DFT results

Q: What does r²SCAN give for a Zn atom (bonded to 4 O; 2.50 Å from the defect) at interstitial H (charge -1; as a hydroxyl; nearest metals Zn at 2.4 Å, Zn at 2.5 Å, In at 2.6 Å, Ga at 2.9 Å and Ga at 3.3 Å) in amorphous In-Ga-Zn-O (In:Ga:Zn = 2:3:1) (remark: such values missed their lab check; a learned potential made the glass; metals trap two of the electrons, and in HSE06 such forms are almost never as stable as charge +1; includes a lasting rearrangement of the glass)?
A: The ⁶⁷Zn quadrupolar coupling constant C_Q is -17.0 MHz and the EFG asymmetry parameter η is 0.43.

Q: What does transition-state theory on RPBE with PBEsol's prefactor give for a single Mo adatom on two layers of pseudomorphic Co on Rh(111) (remark: not checked against measurements; it's partly embedded in the top layer; functionals disagree on its spin; the added element's arrangement is assumed; the prefactor is assumed, and may be tenfold off)?
A: The Γ_ex per path for adatom exchange with a surface atom at 25 °C is 21000 s⁻¹, the Γ_ex per path for adatom exchange with a surface atom at 100 °C is 990000 s⁻¹, the Γ_ex per path for adatom exchange with a surface atom at 250 °C is 7.8e+07 s⁻¹ and the Γ_ex per path for adatom exchange with a surface atom at 400 °C is 8.7e+08 s⁻¹.

Q: What does r²SCAN give for an O atom (bonded to 1 In and 2 Ga; 3.48 Å from the defect) at an O vacancy holding one H (charge -1; as H on metal; the missing O was bonded to 2 In and 1 Ga; nearest metals Zn at 1.6 Å, Ga at 1.7 Å, In at 2.3 Å, In at 2.5 Å and In at 3.7 Å) in amorphous In-Ga-Zn-O (In:Ga:Zn = 1:2:1) (remark: not checked against measurements; a learned potential made the glass; metals trap two of the electrons, and in HSE06 such forms are almost never as stable as charge +1; without the cell's charged background, about 0.2 eV higher per unit of positive charge; with the core hole its sign may differ)?
A: The initial-state O 1s binding energy relative to the average for oxygen in the defect-free film is -0.13 eV and the defect-induced initial-state shift in the O 1s binding energy of the same atom is 0.12 eV.

Q: What does r2SCAN+rVV10 give for a surface O atom (bonded to 2 Al; accepting an H bond from N; 2.3 Å below the adsorbate-free surface's top heavy atom) beside reacted Zr(NEtMe)4 (turned into C12H33N4Zr (with H from the slab, on O)) on amorphous Al2O3 surface at a coverage of 7.2 OH per nm² (coverage = 0.45/nm2) (remark: one small patch, and a learned potential made the glass; the surface is metastable, as it has a lower form; other products may be lower)?
A: The minimum O–Al bond length is 1.74 Å, the longest O–Al bond length is 1.77 Å and the H···acceptor distance of the hydrogen bond accepted from N is 1.83 Å.